Crystal, Symmetry, Case, Method, Remark, Result
gas-phase dissociative electron attachment e⁻ + HfCl3(StBu) → HfCl3⁻ + StBu, -, -, r2SCAN-D4//ωB97X-D3(BJ), not checked against measurements, thermochemical reaction threshold ΔE(0 K) 2.80 eV
InN(10-10) surface without adsorbates, -, "reaction Ge (adatom) + In (top layer) → Ge (top layer) + In (adatom) (an adatom's exchange into the top layer), slab model with a 1.61 nm² lateral cell", HSE06-D3(BJ)//r2SCAN+rVV10, not checked against measurements, "reaction energy, E(products) − E(reactants) -1.04 eV"
clean Si-Co-Si trilayer-terminated CoSi2(111), -, "surface Co atom (bonded to H and 7 Si; 0.5 Å below the adsorbate-free surface's top heavy atom) beside reacted SiHMe3 (split into C3H9Si (on Co) and H (on Co and Si)), surface coverage 0.91 nm⁻²", r2SCAN ΔSCF on r2SCAN+rVV10 geometries, "its lab check passed, but had no case like this; its calibration, in a metal, may not carry over; other products may be lower", "Co 2p3/2 core-level binding energy (CLBE, Fermi-level reference, aligned to one measured peak) 778.44 eV"
gaseous [CoCl2]2, -, -, PBE0-D3(BJ), a ground state's spin is unsure, permanent dipole moment 0.02 D; energy of the highest-lying occupied molecular orbital -8.76 eV; calculated HOMO-LUMO energy gap 5.15 eV; zero-point vibrational energy 13.9 kJ mol⁻¹; standard entropy S° at 298 K 431 J/(mol K); harmonic frequency of the strongest IR band 435 1/cm
zinc-blende SiGe, "F-43m, no. 216", "Fe_Si, alloy with ordered site occupancy, spin-only moment 5 μ_B at charge state -1, 4 μ_B at charge state -2", HISS, this method missed its lab check, trap level Et − Ev (−2/−1) 0.87 eV; trap depth Ec − Et (−2/−1) 0.48 eV
surface reaction CH3NC(ads) + O(ads) → CH2NC(ads) + OH(ads) on Mo(110), -, -, harmonic transition-state theory on RPBE//rev-vdW-DF2, -, "log₁₀(k1/s⁻¹), forward step, per site with θ = 1 for each adsorbed reactant, T = 200 °C -5.0; log₁₀(k1/s⁻¹), forward step, per site with θ = 1 for each adsorbed reactant, T = 300 °C -2.0; log₁₀(k1/s⁻¹), forward step, per site with θ = 1 for each adsorbed reactant, T = 400 °C 0.2; log10 of the reverse rate coefficient in s⁻¹ per surface site at 300 °C, for unit coverages of the reacting species 9.5"
In–As bond oxidation in InCl2(H2O)-AsH2 (InAs cluster model) by aqueous H2O2, -, multistep oxidation in 1 M etchant with 3 extra explicit solvent waters, ωB97M-V/SMD//B3LYP-D4, this method missed its lab check; includes the metal's uptake of water; the metal may hold too few waters, "complexation free energy at 25 °C (reactant complex minus separated reactants) 15.1 kJ mol⁻¹; Gibbs energy of the intermediate relative to the separated reactants (with the bond whole and no new group other than water on the metal after the oxidant has split, 25 °C) -252.6 kJ/mol; relative Gibbs energy of the post-reaction complex (25 °C, separated reactants as zero) -261.8 kJ mol⁻¹"
"Hf0.5Zr0.5O2 in the tetragonal P42/nmc structure with Sc replacing 18.8% of the cations, charge-balanced by vacancies on 4.69% of the O sites", -, "unstressed, disorder represented by a single Hf13Zr13Sc6O61 quasirandom cell", r2SCAN+rVV10, "not checked against measurements; the tetragonal cell is distorted, and is tetragonal only on average; nearer to cubic than to tetragonal", calculated VBM–CBM gap (counting any defect levels) 4.43 eV
"Al substituting for In, with extra H, close to the interface of amorphous Al2O3 with bixbyite-type In2O3(001)", -, "6.6 Å deep in bixbyite-phase In2O3, relative to interface 1", HSE06 hybrid DFT, one site in one model; a metastable level; its depth differs with its charge; this method missed its lab check, E(+3/+2) − EV in bixbyite In2O3 1.39 eV; E(+2/+1) − EV in bixbyite In2O3 0.17 eV
GaInZnO4, "R3m, no. 160", "Fe_i, orientationally averaged, ordered configuration, 1×10²⁰ cm⁻³ defects in the +3 charge state with 5 unpaired electrons each, without scattering by free carriers", PBEsol (partly with r2SCAN force constants) + T-matrix and Boltzmann transport, "the same calculation in r2SCAN missed its lab check on dopants that give free carriers; the defect's scattering is probably a little low; leaves out scattering by the defect's spin or reorientation; the real, disordered material conducts heat much less well", κ_lat at 300 K with boundary scattering (L = 20 nm) 3.98 W/m·K; κ_lat at 300 K with boundary scattering (L = 100 nm) 6.01 W/m·K; κ_lat at 300 K with boundary scattering (L = 1000 nm) 9.73 W/m·K
diamond-cubic Ge, Fd-3m, "C on Ge's site next to interstitial O, at the measured lattice, charge 0, atom: Ge with 1 O at 1.77 Å, 1 C at 2.05 Å and 2 Ge at 2.49 Å, 1.8 Å from the defect", r2SCAN ΔSCF, such values missed their lab check; one k-point can split like atoms by about 0.3 eV; it made Ge-O's shifts about four times too small, ΔBE(Ge 2p) vs. defect-free bulk 0.55 eV
cluster of 5 Cu atoms on the 2×1-reconstructed Si(100) surface with one Cl adsorbed on each dimer atom, -, non-reacted adsorption configuration, r2SCAN+rVV10, this method missed its lab check; an atom lies within the surface; rests on an intact structure that is metastable against reacting with the surface, energy of the heaped or upright form less the flat-lying form -0.16 eV